{"compound": "RbCrTiV2O8", "space_group": "Cm", "method": "r2SCAN+U", "ρ [g/cm^3]": 3.84, "energy relative to competing phases [meV/atom]": 58}